Simulation summary

α-In₂Se₃-type AlGaS₂Se monolayer, atomic planes S/Al/Se/Ga/S from bottom to top, polar form = fourfold metal below, reversed form = fourfold metal above, evaluated at the polar form's lattice
functional: PBEsol
remark: not checked against measurements
energy difference ΔE with respect to the polar phase: -399.70 meV per 5-atom cell
voltage of the top-side vacuum with respect to the bottom-side vacuum: 1.702 V

α-In₂Se₃-type monolayer of Al₂SSe₂ (Se-Al-S-Al-Se from the bottom), in a form with sixfold metals and the middle anion off-centre, on its own relaxed lattice
functional: r2SCAN+rVV10
remark: not checked against measurements
energy difference ΔE with respect to the polar phase: 179.58 meV per 5-atom cell

α-In₂Se₃-like monolayer Ga₂S₃, at -1% biaxial strain, in a form with both metals fourfold, on the polar form's lattice
functional: r2SCAN+rVV10
remark: not checked against measurements
energy difference ΔE with respect to the polar phase: 109.31 meV per 5-atom cell

α-In₂Se₃-type GaInSeTe₂ monolayer, atomic planes Te/Ga/Se/In/Te from bottom to top, vs. polar structure (tetrahedral metal below), AbCaB phase with octahedral metals and centred middle anion, lattice relaxed separately
functional: r2SCAN+rVV10
remark: not checked against measurements; the gap closes away from the polar form, so it's sensitive to the k-mesh
energy difference ΔE with respect to the polar phase: 652.06 meV per 5-atom cell